Calculated properties

Within r2SCAN, a free-standing 0.77 nm diameter [010] nanowire of Cu3Al [Pmmn] (with the a axis shorter than b, 20 atoms per repeat, as Al5Cu15, 300 K, current along the wire) (remark: not checked against measurements) is found to have a ballistic conductance of 5.92 G₀, a ballistic conductance per cross-sectional area of 0.980 ×10¹⁵ S/m², a ratio to the bulk's ballistic conductance per area of 1.04 and a ratio to the bulk's conductivity (at the same constant relaxation time) of 0.745.
The (Y_{Zr}–Ta_{Hf}) defect complex in ordered Hf₀.₅Zr₀.₅O₂ [Pc] (polar orthorhombic phase, Hf and Zr in alternate (001) planes, charge 0, atom: Y with 8 O at 2.19 to 3.05 Å, part of the defect) was studied in PBEsol ΔSCF on r2SCAN geometries (remark: such values missed their lab check, which had only other elements), where its core-level Y 3d binding-energy shift (relative to Y on Hf's site at charge -1) equals 0.26 eV.
Within HSE06, Al on Y's site next to F on O's site in cubic Y2O3 [Ia-3] (in its lowest form at each charge) (remark: not checked against measurements) is found to have a change in formation energy at a hydrostatic volume change of -1.5% (charge +1, Fermi level at the valence band top) of -184 meV, a change in formation energy at a hydrostatic volume change of +1.5% (charge +1, Fermi level at the valence band top) of 169 meV, a change in formation energy at -2% biaxial strain in the (001) plane in the most favourable orientation (charge +1, Fermi level at the valence band top) of -254 meV, a change in formation energy at +2% biaxial strain in the (001) plane in the most favourable orientation (charge +1, Fermi level at the valence band top) of 227 meV, a change in formation energy at -1% strain under uniaxial stress along [110] in the most favourable orientation (charge +1, Fermi level at the valence band top) of -57 meV and a change in formation energy at +1% strain under uniaxial stress along [110] in the most favourable orientation (charge +1, Fermi level at the valence band top) of 26 meV.
The band of the antisymmetric deformation of CH3 bonded to three Ru (2 modes per cell) at the reacting site after the step SiMe3* → SiMe2* + Me* (earlier: SiMe3(NMe2) dissociates at its bond to NMe2) on pristine Ru(0001) (1.0 nm² per periodic cell) was studied in r2SCAN+rVV10 (remark: such values missed their lab check in r2SCAN+rVV10; the product may have lower forms), where its harmonic wavenumber (intensity-weighted mean) equals 1317 cm-1 and its harmonic wavenumber with D in place of H equals 955 cm-1.
A surface O atom (bonded to 5 La; 3.3 Å below the adsorbate-free surface's top heavy atom) beside the adsorbed product of the step O-Zr(NEtMe)3* + H2O → O-Zr(NEtMe)2(OH)* + HNEtMe (earlier: Zr(NEtMe)4 binds at O-H and loses NEtMe as HNEtMe) on hexagonal La₂O₃(0001) hydroxylated to 10.0 OH groups/nm² (0.83 nm⁻² coverage) was studied in PBEsol ΔSCF on r2SCAN+rVV10 geometries (remark: its lab check passed, but had no case like this; one of several forms of this termination; the surface is metastable, as it has a lower form; the substrate's O line converged slowly; the product may have lower forms; a little less sure, as it converged slowly), where its core-level O 1s binding-energy shift (relative to the substrate's own line) equals -0.44 eV.
The (Nb_{Hf}–In_{Hf}) defect complex in baddeleyite-type HfO₂ (μ_tot(q = +1) = 1 μB, μ_tot(q = 0) = 0 μB) was studied in HSE06 (remark: from an extrapolated curve; such values missed their lab check), where its relaxation energy (charge +1, from the geometry of charge 0) equals 1.07 eV and its Huang Rhys factor (charge +1, from the geometry of charge 0) equals 34.
Na_{Al} in sapphire (Al₂O₃) (charge 0, spin 1, about C1 symmetry, nucleus: Al with 6 O at 1.81 to 2.02 Å, 1.88 Å from the atom with the most spin, mean of 2 alike) was studied in HSE06, where its quadrupole coupling eQVzz/h of ²⁷Al equals -4.98 MHz, its field-gradient asymmetry η equals 0.80, its net spin on the atom (in its Voronoi cell) equals -0.007 electrons, its net s spin on the atom (in its PAW sphere) equals -0.003 electrons, its net p spin on the atom (in its PAW sphere) equals -0.004 electrons and its net d spin on the atom (in its PAW sphere) equals -0.001 electrons.
Within HSE06, the (N_{B}–B_{N}) defect complex in h-BN [P6₃/mmc] (at the measured lattice, charge -1, spin 1/2, about C1 symmetry, nucleus: B with 3 N at 1.46 to 1.49 Å, 4.88 Å from the atom with the most spin) (remark: this charge is never the stable one; in a test radical the isotropic part was over 25% off the all-electron value) is found to have an isotropic ¹¹B hyperfine coupling a of 3.26 MHz and an axial ¹¹B hyperfine coupling b (A∥ = a + 2b) of 2.13 MHz.
Within r2SCAN, the (Si_{Ga}–C_{As}) defect complex in zincblende GaAs (charge 0, C3v symmetry, atom: the defect's C, with 1 Si and 3 Ga as neighbours) is found to have a single-atom (Einstein) wavenumber (stiffest axis, with all other atoms held) of 593 cm-1, a single-atom (Einstein) wavenumber (middle axis, with all other atoms held) of 501 cm-1 and a single-atom (Einstein) wavenumber (softest axis, with all other atoms held) of 501 cm-1.
the reaction H2O* + O* → 2 OH* on Ni-terminated δ-Ni2Si(100) (axes b < a < c) precovered with 15.3 Si per nm² (slab cell with a surface area of 1.05 nm²) was studied in harmonic transition-state theory on rev-vdW-DF2 (remark: this method missed its lab check on clean surfaces' barriers), where its log10 of the backward rate constant in s⁻¹ (300 °C, per site at unit coverages) equals 10.2.
The (Be_{Al}–Be_{Al}) defect complex in 2H-AlN (charge -1, spin 1/2, about Cs symmetry, nucleus: N with 1 Be at 1.84 Å and 3 Al at 1.86 Å, 2.75 Å from the atom with the most spin) was studied in HSE06, where its principal ¹⁴N hyperfine value (smallest in size) equals 6.55 MHz, its principal ¹⁴N hyperfine value (middle in size) equals 6.62 MHz, its principal ¹⁴N hyperfine value (largest in size) equals 17.6 MHz and its core-polarization part of the isotropic ¹⁴N hyperfine coupling equals -3.42 MHz.
Within r2SCAN, the (P_{In}–Mg_{In}) defect complex in zincblende InP [F4̄3m] (charge -1, C1 symmetry, local vibrational mode: the 4th highest of 14 found about its light atoms) (remark: further local modes may be missing; may lie within the host's longitudinal optical band) is found to have an isotope shift of the harmonic wavenumber (²⁶Mg in place of ²⁴Mg at the defect's Mg) of -3.7 cm-1.
Within PBE0-D3(BJ) on r2SCAN+rVV10 geometries, the reaction Se-Se + H2O → Se-OH + H-Se of one molecule with one Se-Se bond in amorphous As₂Se₃ network (one 2.36 Å Se–Se bond picked for a low transition state, attacked Se bonded to 1 Se and 1 As, leaving Se bonded to 1 Se and 1 As at 99° to the bond) (remark: not checked against measurements; a learned potential made the glass) is found to have an energy of the molecule beside the bond before it reacts (relative to the free gas and the empty glass) of -0.19 eV.
Within optB86b-vdW on r2SCAN geometries, Cd_{Pd} in Pd₂Si [P6̄2m] (lowest of the nonequivalent sites, elemental-reference or zero-vacancy-energy bounds for the rich limits, equilibrium with other compounds disregarded) (remark: not checked against measurements) is found to have a solution energy (Pd-rich, Cd from bulk Cd) of 1.05 eV and a solution energy (Si-rich, Cd from bulk Cd) of 0.04 eV.
Within r2SCAN+rVV10, a 2-atom Mn cluster on Si(111), with one CH3 on each top Si atom (lowest heaped or upright form) (remark: may include a change of the surface itself; an atom lies within the surface) is found to have a shortest Mn-Mn distance within the cluster of 2.39 Å, a shortest distance to a surface Si atom of 2.27 Å, a net Hirshfeld spin moment on the cluster of 5.5 μB and an adhesion energy against the free cluster frozen in this shape (positive if bound) of 1.79 eV.
Within ωB97M-V/SMD//B3LYP-D4, the transition state of neutral hydrolysis of the Ti-O bond in Ti(OH)₃-OTi(OH)₃ (TiO₂ cluster) in aqueous solution (no further explicit waters, etchant at 1 mol/L, hydrolysis; at this point: Ti-O breaks) is found to have a Ti-O Wiberg bond order (bond to the leaving group) of 0.07, an intrinsic atomic orbital charge on the central Ti of 1.52 e and an intrinsic atomic orbital charge on the leaving O of -0.77 e.
Ruᵢ in 4H-SiC (net spin moment: 1 μB for charge +1, 0 μB for charge 0, metastable defect configuration for charge 0) was studied in HSE06 (remark: one charge is never the lowest (negative U)), where its transition level above valence band (+1/0) equals 2.61 eV and its transition level below conduction band (+1/0) equals 0.53 eV.
A Cl atom (in Cl2Ti; bonded to Ti, and to Ti of the surface; one of 2 alike) of the adsorbed product of the step TiCl3* → TiCl2* + Cl* (earlier: TiCl4 dissociates at its bond to Cl) on bare TiN(100) (coverage 0.86 per nm²) was studied in r2SCAN ΔSCF on r2SCAN+rVV10 geometries (remark: its lab check passed, but had no case like this; the product may have lower forms), where its core-level Cl 2p3/2 binding energy (from the Fermi level, calibrated to one measured line) equals 199.42 eV.
Within HSE06, a Si vacancy with added 4 H near the interface of pseudomorphic Si0.75Ge0.25 on Si(001) (d_int = 3.4 Å (in Si₀.₇₅Ge₀.₂₅, from interface #1)) (remark: one site in one model; a nearby site is lower; a lower state of another sort isn't counted; not checked against measurements) is found to have a binding energy (positive if bound) relative to 4 separate atoms of interstitial H 8.3 Å into the Si0.75Ge0.25 (Fermi level at the VBM of Si0.75Ge0.25) of 7.17 eV.
The nearest metal to an H on metal at an O vacancy holding two H (charge 0) in amorphous In-Ga oxide (In:Ga = 2:1) was studied in r2SCAN (remark: such values missed their lab check; a learned potential made the glass; some sites aren't minima in HSE06; some sites include a lasting rearrangement of the glass), where its size of the quadrupole coupling C_Q of ⁷¹Ga (mean over 9 sites where that is Ga) equals 18.5 MHz, its size of the quadrupole coupling C_Q of ⁷¹Ga (lowest of 9 sites where that is Ga) equals 6.9 MHz, its size of the quadrupole coupling C_Q of ⁷¹Ga (highest of 9 sites where that is Ga) equals 35.3 MHz, its scatter (1σ) of the size of the quadrupole coupling C_Q of ⁷¹Ga (over 9 sites where that is Ga) equals 9.0 MHz, its size of the quadrupole coupling C_Q of ⁷¹Ga (mean over the 5 sites where it's bonded to 3 O and 1 H) equals 18.0 MHz and its size of the quadrupole coupling C_Q of ⁷¹Ga (mean over the 4 sites where it's bonded to 4 O and 1 H) equals 19.3 MHz.
Within LAK with a full core hole on r2SCAN geometries, an O atom (neighbours Ga at 1.86 Å (which has 4 O), Ga at 1.91 Å (4 O), In at 2.10 Å (5 O); 1.48 Å from the defect) at an O vacancy (charge +2; the missing O was bonded to 1 In and 2 Ga; nearest metals Ga at 1.9 Å, In at 2.0 Å, Ga at 2.2 Å, In at 2.9 Å and Ga at 3.6 Å) in amorphous oxide with a metal composition of In:Ga:Zn = 2:3:1 (broadened by 1 eV, energy scale aligned to the experimental peak of ZnO) (remark: such values missed their lab check; a learned potential made the glass; includes a lasting rearrangement of the glass) is found to have an onset of the O K-edge absorption (where the cross-section reaches 0.25 Mb) of 532.37 eV, a centroid of the O K-edge absorption (over 528 to 548 eV) of 538.64 eV, a peak energy of the O K-edge absorption (1st of 4 peaks) of 533.6 eV, a peak energy of the O K-edge absorption (2nd of 4 peaks) of 535.7 eV, a peak energy of the O K-edge absorption (3rd of 4 peaks) of 540.6 eV and a peak energy of the O K-edge absorption (4th of 4 peaks) of 546.1 eV.
Within r2SCAN+rVV10, a surface Ga atom (bonded to 3 O, and to C of the adsorbate; 0.3 Å above the adsorbate-free surface's top heavy atom) beside reacted AlMe2(OiPr) (split into C4H10AlO (on Ga and O) and CH3 (on Ga)) on pristine (010) facet of β-phase Ga₂O₃ (0.73 nm⁻² coverage) (remark: the surface is metastable, as it has a lower form; other products may be lower) is found to have a shortest bond length Ga-O of 1.91 Å, a longest bond length Ga-O of 1.93 Å and a bond length Ga-C (to the adsorbate) of 1.94 Å.
Y_{Sn} in tetragonal rutile SnO₂ (μ_tot(q = +1) = 2 μB, μ_tot(q = 0) = 1 μB) was studied in HSE06 (remark: the carrier changes its orbital on the way; from an extrapolated curve; such barriers missed their lab check, and real ones can be far lower), where its classical capture barrier from the configuration-coordinate curves (electron capture at charge +1) equals 0.28 eV, its Marcus capture barrier (electron capture at charge +1) equals 0.38 eV, its classical capture barrier from the configuration-coordinate curves (hole capture at charge 0) equals 0.16 eV and its Marcus capture barrier (hole capture at charge 0) equals 0.17 eV.
Within HSE06-D3(BJ)//r2SCAN+rVV10, the etch step (*Ge)2GeF2 + F(g) → (*Ge)GeF3 + *Ge• (F• breaking the Ge-Ge back bond; once the site has reacted with 1 HF) on Ge(100)-(2×1), with one H on each dimer atom (1.28 nm² cell) (remark: this method missed its lab check on barriers; a barrierless path may exist; its electronic state is in doubt; semilocal DFT tends to lower or remove radicals' barriers; the saddle covers only part of the step; the saddle may be that of another motion) is found to have an activation barrier (from the start of the path) of 0.25 eV, a transition-state energy (relative to the separated reactants) of -2.23 eV and a reverse barrier of 0.72 eV.